{"formula": "homogeneous gas-phase silylation step Ta(CH3O)5 + SiH4 → Ta(CH3O)4(SiH3) + CH3OH", "xc": "ωB97X-D3(BJ)", "reacting Ta-O bond length in reactant 1 [Å]": 1.92, "BO_Mayer(Ta–O) of the reacting bond in reactant 1": 1.05, "Hirshfeld partial charge on the Ta atom of the first reactant [e]": 0.87, "H–Si bond length (reacting bond, second reactant) [Å]": 1.48, "second-reactant Mayer bond order for the H–Si bond that undergoes reaction": 0.96}
{"formula": "the first transition state in the aqueous cleavage of the Ta-O bond of TaO(OH)2-OTaO(OH)2 (a cluster model of Ta2O5) by HF2⁻ with NH4⁺", "case": "3 further explicit waters, etchant at 1 mol/L, its parts already together, a path on which the metal first binds the new group; at this point: Ta-F forms and H transfer", "xc": "B3LYP-D4/C-PCM", "distance between the central Ta and the leaving O [Å]": 1.956, "modulus of the imaginary frequency ωi [cm⁻¹]": 66, "Ta-F distance (forming bond) [Å]": 3.441, "angle between the incoming and leaving groups at the reaction center [°]": 75}
{"formula": "the first transition state in the aqueous cleavage of the Ta-O bond of TaO(OH)2-OTaO(OH)2 (a cluster model of Ta2O5) by H3PO4", "case": "no further explicit waters, etchant at 1 mol/L, a path on which the metal first binds the new group; at this point: Ta-O forms", "xc": "B3LYP-D4/C-PCM", "distance between the central Ta and the leaving O [Å]": 1.923, "modulus of the imaginary frequency ωi [cm⁻¹]": 30, "Ta-O distance (forming bond) [Å]": 3.388, "angle between the incoming and leaving groups at the reaction center [°]": 70}